DFT results

Q: What does TPSS give for Li2SnN2 (P-3m1) (+1.5% uniaxial strain along [0001])?
A: The volume is 10.3 Å³/atom.

Q: What does DFT (LDA) give for Si2N2O (Cmc21) (-2.4% biaxial strain in the (001) plane, other dimensions held)?
A: The calculated smallest direct gap is 6.044 eV.

Task: estimate the PW91 result for ordered Sn0.5Si0.5O2 (P2).
Answer: calculated band gap 2.25 eV

Task: estimate the rigid-ion Morse (force field) result for BaSrZr2O6 (P4/mmm) (at 12 GPa).
Answer: volume 13.8 Å³/atom